SevenNet-0 (machine-learned potential) predicts that the Ta-W-Ir compound TaWIr6 (P-6m2, #187) has a mean atomic volume of 15.1 Å³/atom.
PBEsol gives Co2B3 (cobalt boride) (P63/mmc, #194) a mean atomic volume of 7.9 Å³/atom.